DFT results

| crystal | symmetry | system | functional | remark | result |
|---|---|---|---|---|---|
| tetragonal Co3Ag | I4/mmm, #139 | - | PBE | - | volume 12.6 Å³/atom |
| monoclinic TaSi3C4 | Cm, #8 | neutral vacant silicon site (Va_{Si}) (site 3 of 3), 24-atom cell, from the pure elements | optB88-vdW | doubtful: it includes the strain energy of another functional's geometry | formation energy 0.54 eV |